crystal & symmetry & system & theory & remark & substitution energy [eV] \\
\hline
Bi$_2$BaO$_6$ & P$\bar{3}$1m & S-on-O substitution, site fraction 1/18 & r2SCAN & - & 1.8 \\
RuSrBa$_2$O$_6$ & R$\bar{3}$ & F-on-O substitution, site fraction 1/18 & r2SCAN & not the ground state; doubtful: it includes the strain energy of another functional's geometry & -2.0 \\